Q: What does r²SCAN+rVV10 give for Ca₂Cu₂I (P-6m2, No. 187)?
A: The width of the photon-energy range with indefinite permittivity is 0.74 eV, the metric chroma (C*) is 21, the color coordinate L* is 71, the redness (a*) is 11, the CIELAB b* is 18 and the minimum plasma frequency over polarization directions is 0.51 eV.

Q: What does a fit to the RPA's screening (on r²SCAN's bands) give for Na₂ZnSiS₄ (I-4, No. 82)?
A: The reciprocal screening length is 1.20 Å⁻¹.